Calculated properties

GeSe (amorphous), one Ar atom, at one cell's bottleneck, in a ring of 8 Ge and 5 Se atoms, centred 1.97 Å from the nearest atom of the undisturbed glass, closest contact Ar to Se 2.93 Å by PBE0-D3(BJ) on r²SCAN+rVV10 geometries (remark: not checked against measurements; a learned potential made the glass; the top is approximate, as no saddle converged) → E$_a$ for permeation (highest transition state on the easiest route through the glass vs. the free gas) 1.50 eV, diffusion barrier (highest point on the lowest-barrier path through the glass, relative to the lowest-energy site) 1.69 eV
HfAl$_2$O$_5$ (amorphous), one Ne atom, at one cell's bottleneck, in a ring of 4 Al, 1 Hf and 5 O atoms, centred 1.87 Å from the nearest atom of the undisturbed glass, closest contact Ne to O 2.19 Å by r²SCAN on r²SCAN+rVV10 geometries (remark: not checked against measurements; a learned potential made the glass; the top is approximate, as no saddle converged) → E$_a$ for permeation (highest transition state on the easiest route through the glass vs. the free gas) 1.95 eV, diffusion barrier (highest point on the lowest-barrier path through the glass, relative to the lowest-energy site) 1.16 eV
TiSi$_2$O$_6$ (amorphous), one NH3 molecule, at one cell's bottleneck, in a ring of 5 Ti, 7 Si and 12 O atoms, centred 1.95 Å from the nearest atom of the undisturbed glass, closest contact H to O 2.20 Å by PBE0-D3(BJ) on r²SCAN+rVV10 geometries (remark: not checked against measurements; a learned potential made the glass; a lower path may be missing) → E$_a$ for permeation (highest transition state on the easiest route through the glass vs. the free gas) 0.15 eV, diffusion barrier (highest point on the lowest-barrier path through the glass, relative to the lowest-energy site) 1.24 eV
amorphous SiOCN with 11% H (modelled as Si40O40N18C10H14), one triplet O2 molecule, at one cell's bottleneck, in a ring of 12 Si, 5 C, 4 N and 3 O atoms, centred 1.34 Å from the nearest atom of the undisturbed glass, closest contact O to H 2.14 Å by rev-vdW-DF2 on r²SCAN+rVV10 geometries (remark: not checked against measurements; the glass is a bond-switching model; the search can miss sites where the gas takes an electron or reacts; the barrier is only a lower bound for its path) → E$_a$ for permeation (highest transition state on the easiest route through the glass vs. the free gas) 0.57 eV, diffusion barrier (highest point on the lowest-barrier path through the glass, relative to the lowest-energy site) 0.87 eV
SnO$_2$ (amorphous), one N2 molecule, at one cell's bottleneck, in a ring of 5 Sn and 5 O atoms, centred 1.75 Å from the nearest atom of the undisturbed glass, closest contact N to O 2.25 Å by r²SCAN+rVV10 (remark: not checked against measurements; a learned potential made the glass; bonds of the glass change; for the intact gas, which may also react with the glass) → E$_a$ for permeation (highest transition state on the easiest route through the glass vs. the free gas) 4.95 eV, diffusion barrier (highest point on the lowest-barrier path through the glass, relative to the lowest-energy site) 3.43 eV, ZPE correction to the permeation barrier 0.07 eV
ZrSiO$_4$ (amorphous), one N2 molecule, at one cell's bottleneck, centred 1.91 Å from the nearest atom of the undisturbed glass, closest contact N to O 2.21 Å by PBE0-D3(BJ) on r²SCAN+rVV10 geometries (remark: not checked against measurements; a learned potential made the glass; bonds of the glass change; what the saddle joins is unconfirmed; the barrier is only a lower bound for its path) → E$_a$ for permeation (highest transition state on the easiest route through the glass vs. the free gas) 2.36 eV, diffusion barrier (highest point on the lowest-barrier path through the glass, relative to the lowest-energy site) 2.16 eV
amorphous LaAlO3, one N2 molecule by PBE0-D3(BJ) on r²SCAN+rVV10 geometries (remark: not checked against measurements; a learned potential made the glass; in some cells a lower path may be missing, or the gas only turns or shifts at the saddle, or one of the path's saddles is unconfirmed, so the barrier may be too low, or what the saddle joins is unconfirmed, or the barrier is only a lower bound for its path, or the top is approximate, as no saddle converged) → median permeation barrier over 5 cells (highest point on the lowest-barrier path through the glass, relative to the free gas) 3.17 eV
Al$_2$SiO$_5$ (amorphous), one Kr atom, at one cell's bottleneck, in a ring of 4 Al, 2 Si and 6 O atoms, centred 1.37 Å from the nearest atom of the undisturbed glass, closest contact Kr to Al 2.60 Å by PBE0-D3(BJ) on r²SCAN+rVV10 geometries (remark: not checked against measurements; a learned potential made the glass; bonds of the glass change) → E$_a$ for permeation (highest transition state on the easiest route through the glass vs. the free gas) 4.61 eV, diffusion barrier (highest point on the lowest-barrier path through the glass, relative to the lowest-energy site) 4.24 eV